Computed values

r2SCAN+rVV10 run on eclipsed parallel GaSe bilayer (AbbA AbbA stacking), P_⊥ = 4 GPa, sites bottom → top, anions uppercase (remark: not checked against measurements) finished: energy or enthalpy relative to AbbA BccB stacking = 255.27 meV per unit cell, interlayer spacing d (between the facing atomic planes) = 3.455 Å
r2SCAN+rVV10 run on a parallel bilayer of GaS in AbbA AbbA stacking, under a vertical pressure of 4 GPa, sites lettered from the bottom, anions in capitals (remark: not checked against measurements) finished: energy or enthalpy relative to AbbA BccB stacking = 225.62 meV per unit cell, interlayer spacing d (between the facing atomic planes) = 3.346 Å